Calculated properties

compound & space group & measured & method & remark & energy of formation [eV/atom] \\
\hline
monoclinic SnSeS & P2/m & - & rVV10 & - & -0.39 \\
Li2MgH4 & I4/mmm & - & PBEsol & - & -0.21 \\
trigonal InGa2AlP4 & P3m1 & - & r²SCAN & - & -0.51 \\
SrZnOTe & P63mc & - & r²SCAN & - & -1.83 \\
monoclinic magnesium chromate (MgCrO4) & P2_1/c & MgCrO4 (phase not stated): formation enthalpy -318.3 kcal/mol & r²SCAN & - & -2.17 \\
rhombohedral Al5N4Sb & R3m & - & vdW-DF-cx & doubtful: it includes the strain energy of another functional's geometry & -1.13 \\
TaV5Rh2 & P-4m2 & - & HSE06 & doubtful: it includes the strain energy of another functional's geometry & -0.41 \\
orthorhombic WMoIrCu & Pmmm & - & r²SCAN & - & 0.08 \\
orthorhombic RuIr2Zn6Pd3 & Cmmm & - & PBEsol & - & -0.32 \\
monoclinic Ta3NbGa4 & Cm & - & r²SCAN & - & -0.31 \\
orthorhombic CuCdVO4 & Cmcm & - & r²SCAN-L & - & -1.77 \\
orthorhombic MgLa2O4 & Cmce & - & PBEsol & - & -3.22 \\